At the r2SCAN+rVV10 level, KIn₂Ga₂ [I4/mmm] shows a volumetric mass density of 5.47 g/cm^3, a decomposition energy (negative if stable) of 4 meV/atom, an atomization energy per atom of 2.68 eV per atom and a DOS(E_F) of 0.26 per eV per atom.

According to r2SCAN+rVV10, Ti3TaIn2 [Cmmm] has a volumetric mass density of 8.42 g/cm^3, a decomposition energy (negative if stable) of 25 meV/atom, an atomization energy per atom of 4.92 eV per atom and a DOS(E_F) of 0.78 per eV per atom.

At the r²SCAN level, Sc5GeSe5 [C2/m] shows a volumetric mass density of 4.73 g/cm^3, a decomposition energy (negative if stable) of -18 meV/atom, an atomization energy per atom of 5.12 eV per atom and a DOS(E_F) of 0.23 per eV per atom.

According to r2SCAN+rVV10, Li2Co3NbO8 [P4332] has a volumetric mass density of 5.16 g/cm^3, a decomposition energy (negative if stable) of 46 meV/atom and an atomization energy per atom of 5.39 eV per atom.

At the r²SCAN level, Sc3MgC [Pm-3m] shows a volumetric mass density of 2.91 g/cm^3, a decomposition energy (negative if stable) of -27 meV/atom, an atomization energy per atom of 4.68 eV per atom and a DOS(E_F) of 0.47 per eV per atom.

According to r²SCAN, La₂ZnO₄ [Cmce] has a volumetric mass density of 6.88 g/cm^3, a decomposition energy (negative if stable) of 57 meV/atom and an atomization energy per atom of 6.00 eV per atom.

At the r2SCAN+rVV10 level, Ag₃InF₇ [C2/c] shows a volumetric mass density of 5.77 g/cm^3, a decomposition energy (negative if stable) of 65 meV/atom and an atomization energy per atom of 3.45 eV per atom.

According to r2SCAN+rVV10, Ge₁₂Sb₁₄OTe₃₂ [P1] (spin polarisation off) has a volumetric mass density of 6.05 g/cm^3 and an atomization energy per atom of 2.96 eV per atom.

According to r2SCAN+U, Mn₂₄Si₈O₃₂BrF₁₅ [P1] has a volumetric mass density of 4.10 g/cm^3 and a decomposition energy (negative if stable) of 12 meV/atom.

According to r²SCAN, α-NbO₂ has a volumetric mass density of 5.88 g/cm^3, a decomposition energy (negative if stable) of -20 meV/atom and an atomization energy per atom of 6.83 eV per atom. Experimentally, it has a density of 5.9 g/cm³ (tetragonal, theoretical density) and a cohesive energy of 6.9272 eV per atom (tetragonal, 0 K).

According to r²SCAN, wurtzite ZnO [P63mc] has a volumetric mass density of 5.70 g/cm^3, a decomposition energy (negative if stable) of -968 meV/atom and an atomization energy per atom of 3.77 eV per atom. In experiments on ZnO (P63mc), the density is 5.7 g/cm³ (hexagonal, 293 K) and the cohesive energy is 174 kcal/mol.

At the r²SCAN level, U₁₆Co₂₄Si₇ [P3̄m1] (spin polarisation off) shows a volumetric mass density of 13.74 g/cm^3, an atomization energy per atom of 5.26 eV per atom and a DOS(E_F) of 1.624 per eV per atom.

According to r²SCAN, PrHf₂F₁₁ [Ibam] has a volumetric mass density of 5.50 g/cm^3 and a decomposition energy (negative if stable) of 9 meV/atom.

At the r²SCAN level, Pt₂MnSi [Pnma] shows a volumetric mass density of 12.90 g/cm^3, a decomposition energy (negative if stable) of 61 meV/atom, an atomization energy per atom of 5.48 eV per atom and a DOS(E_F) of 0.31 per eV per atom.

At the r²SCAN level, Cu₃Ag₄ [I4/mmm] shows a volumetric mass density of 9.95 g/cm^3, a decomposition energy (negative if stable) of 53 meV/atom and a DOS(E_F) of 0.28 per eV per atom.

According to r²SCAN, BaPd2GeAs [I4/mmm] has a volumetric mass density of 7.84 g/cm^3, a decomposition energy (negative if stable) of 53 meV/atom, an atomization energy per atom of 4.18 eV per atom and a DOS(E_F) of 0.38 per eV per atom.

At the r²SCAN level, Hf5Pb3 [P63/mcm] shows a volumetric mass density of 13.84 g/cm^3, a decomposition energy (negative if stable) of 20 meV/atom, an atomization energy per atom of 5.15 eV per atom and a DOS(E_F) of 0.54 per eV per atom.

According to r²SCAN, CsGaS2-mC16 [C2/c] has a volumetric mass density of 3.50 g/cm^3, a decomposition energy (negative if stable) of 13 meV/atom and an atomization energy per atom of 3.59 eV per atom.

According to r²SCAN, AgScSe₂ [R3m] has a volumetric mass density of 5.42 g/cm^3, a decomposition energy (negative if stable) of 8 meV/atom and an atomization energy per atom of 4.26 eV per atom. Experimentally, AgScSe2 (orthorhombic, AgErSe2 type, P212121) has a density of 5.33 g/cm³ (X-ray density).

According to r²SCAN, LaNbN₂ [P4/nmm] has a volumetric mass density of 6.92 g/cm^3, a decomposition energy (negative if stable) of 205 meV/atom, an atomization energy per atom of 6.24 eV per atom and a DOS(E_F) of 0.38 per eV per atom.

At the r2SCAN+U level, YFeW₂O₈ [P1̄] shows a volumetric mass density of 7.37 g/cm^3 and a decomposition energy (negative if stable) of 32 meV/atom.

According to r2SCAN+rVV10, Ca₃MgSe₄ [Cmmm] has a volumetric mass density of 3.91 g/cm^3, a decomposition energy (negative if stable) of 27 meV/atom and an atomization energy per atom of 4.50 eV per atom.

At the r²SCAN level, LaPd₂O₄ [I4₁/a] shows a volumetric mass density of 7.61 g/cm^3, a decomposition energy (negative if stable) of -33 meV/atom, an atomization energy per atom of 5.12 eV per atom and a DOS(E_F) of 0.54 per eV per atom.

According to r²SCAN, Ra3Te2O9 [P63/mmc] has a volumetric mass density of 7.84 g/cm^3, a decomposition energy (negative if stable) of -37 meV/atom and an atomization energy per atom of 4.56 eV per atom.